Simulation summary

Crystal & Case & Method & Remark & Quadrupole coupling C_Q of ⁷¹Ga [MHz] \\
\hline
glassy InGaZnO$_{4}$ & Ga atom (bonded to 5 O; 2.61 Å from the defect) at an O vacancy holding two H (charge +2; as one H on metal and a hydroxyl; the missing O was bonded to 2 In, 1 Ga and 1 Zn; nearest metals Ga at 2.0 Å, In at 2.2 Å, Zn at 2.5 Å, In at 2.5 Å and Zn at 3.2 Å) & LAK on r²SCAN geometries & such values missed their lab check; a learned potential made the glass & 16.1 \\